[HSE06 hybrid DFT] monoclinic ordered Sn0.25Si0.625Ge0.125 (Pm, #6): harmonic mean of the directional hole effective masses = 0.158 m_0, GH = 51.91 GPa, Hill-averaged Young's modulus = 126.6 GPa, highest Γ-point phonon frequency of the simulation cell = 468.9 cm^-1, formation energy referenced to the R3m phases of SnGe3 and SnSi3 = 8.699 meV/atom, ν (Hill average) = 0.219
[DFT-LDA] monoclinic Ca4PBiCl2 (P2/m, #10): harmonic mean of the directional hole effective masses = 0.294 m_0, highest Γ-point phonon frequency of the simulation cell = 263.6 cm^-1
[v2-sregTM] monoclinic Ag4Ge2S4TeSe (Cm, #8) (remark: doubtful): harmonic mean of the directional hole effective masses = 0.274 m_0
[rev-vdW-DF2] rhombohedral ordered Ba0.8Sr0.2Te (R-3m, #166): harmonic mean of the directional hole effective masses = 0.284 m_0, GH = 20.26 GPa, Hill-averaged Young's modulus = 50.58 GPa, C11 = 58.80 GPa, C12 = 16.85 GPa
[TASK] trigonal Ba3SrTaNbSe9 (P3m1, #156): harmonic mean of the directional hole effective masses = 0.688 m_0
[r2SCAN meta-GGA] orthorhombic In3AlAs2Sb2 (Fmm2, #42) (remark: doubtful: the gap is so narrow that the bands may be inverted): harmonic mean of the directional hole effective masses = 0.070 m_0
[TASK] CdInGaTe4 (I-4): harmonic mean of the directional hole effective masses = 0.275 m_0
[DFT-LDA] rhombohedral PbHgSe2 (R3m, #160): harmonic mean of the directional hole effective masses = 0.950 m_0, GH = 8.73 GPa, Hill-averaged Young's modulus = 23.67 GPa, C11 = 48.57 GPa, C12 = 24.77 GPa
[r2SCAN meta-GGA] monoclinic CsAuTeSe2 (C2/c, #15) (remark: doubtful): harmonic mean of the directional hole effective masses = 0.666 m_0
[GGA-PBEsol] Rb2YScS4 (P-3m1): harmonic mean of the directional hole effective masses = 0.622 m_0, GH = 29.59 GPa, Hill-averaged Young's modulus = 73.79 GPa, C11 = 88.34 GPa, C12 = 30.39 GPa
[SOGGA] orthorhombic Ra4TeSeF4 (Cmmm, #65) (remark: doubtful): harmonic mean of the directional hole effective masses = 0.668 m_0
[r2SCAN meta-GGA] rhombohedral Ca2CuO2I (R-3m, #166): harmonic mean of the directional hole effective masses = 0.729 m_0
[MS-PBEl] monoclinic Mg2HfZrN4 (P2/m, #10): harmonic mean of the directional hole effective masses = 0.465 m_0
[HLE17] rhombohedral calcium zirconium trioxide (CaZrO3) (R-3c, #167) (remark: doubtful): harmonic mean of the directional hole effective masses = 0.919 m_0
[GGA-PBEsol] rhombohedral Li4BaAs2 (R-3m, #166): harmonic mean of the directional hole effective masses = 0.374 m_0, GH = 29.85 GPa, Hill-averaged Young's modulus = 70.82 GPa, C11 = 86.30 GPa, C12 = 15.89 GPa
[HISS] monoclinic ordered Hg0.75Zn0.25Te (Pm, #6): harmonic mean of the directional hole effective masses = 0.141 m_0
[r2SCAN meta-GGA] orthorhombic BaCaMgTe3 (Cmcm, #63): harmonic mean of the directional hole effective masses = 0.499 m_0
[GGA-PBEsol] Sn2AlNbO6 (Pmm2) (remark: doubtful: it relaxed to a cell whose proportions differ from the given one's by over 8%): harmonic mean of the directional hole effective masses = 0.432 m_0
[GGA-PBEsol] orthorhombic CaO3 (Aea2, #41): harmonic mean of the directional hole effective masses = 1.928 m_0, GH = 26.74 GPa, Hill-averaged Young's modulus = 71.96 GPa, ν (Hill average) = 0.346, longitudinal sound velocity vl (polycrystalline) = 6.079 km/s
[DFT-LDA] CdMg3O4 (Cmmm) (remark: doubtful): harmonic mean of the directional hole effective masses = 1.289 m_0
[GGA-PBEsol] Cd2MgSTe2 (I-4m2): harmonic mean of the directional hole effective masses = 0.273 m_0, GH = 13.50 GPa, Hill-averaged Young's modulus = 36.79 GPa, C11 = 69.13 GPa, C12 = 26.84 GPa
[r2SCAN meta-GGA] AuAgF6 (R-3) (remark: doubtful): harmonic mean of the directional hole effective masses = 0.546 m_0
[SCAN] rhombohedral Pb3MgSnS5 (R3m, #160): harmonic mean of the directional hole effective masses = 0.184 m_0
[r2SCAN meta-GGA] monoclinic KRb3AuICl2 (Pm, #6) (remark: doubtful): harmonic mean of the directional hole effective masses = 2.305 m_0
[rVV10] rhombohedral SiBiSe3 (R-3, #148): harmonic mean of the directional hole effective masses = 0.267 m_0, GH = 14.54 GPa, Hill-averaged Young's modulus = 37.51 GPa, C11 = 73.25 GPa, C12 = 27.71 GPa
[GGA-PBEsol] trigonal MgZn7S6O2 (P3m1, #156): harmonic mean of the directional hole effective masses = 0.445 m_0, GH = 32.76 GPa, Hill-averaged Young's modulus = 87.34 GPa, C11 = 129.9 GPa, C12 = 65.89 GPa, C13 = 58.29 GPa
[DFT-LDA] tetragonal Li2MgZnAs2 (P-4m2, #115), 1 + 1 superlattice: harmonic mean of the directional hole effective masses = 0.179 m_0
[r2SCAN meta-GGA] KRbAg2ZrTe4 (P2): harmonic mean of the directional hole effective masses = 0.692 m_0
[GGA-PBEsol] orthorhombic KNaCa2I2Br4 (Amm2, #38) (remark: doubtful): harmonic mean of the directional hole effective masses = 1.033 m_0
[HSE06 hybrid DFT] rhombohedral AuGeP (R3m, #160) (remark: doubtful): harmonic mean of the directional hole effective masses = 0.238 m_0
[GGA-PBEsol] trigonal ordered Li3As0.5P0.5 (P-3m1, #164), 2 + 2 superlattice: harmonic mean of the directional hole effective masses = 0.532 m_0, GH = 33.43 GPa, Hill-averaged Young's modulus = 77.95 GPa, ν (Hill average) = 0.166, longitudinal sound velocity vl (polycrystalline) = 6.397 km/s, transverse elastic wave velocity in the polycrystal = 4.048 km/s
[SCAN+rVV10] rhombohedral MgCdZn5S7 (R3m, #160): harmonic mean of the directional hole effective masses = 0.602 m_0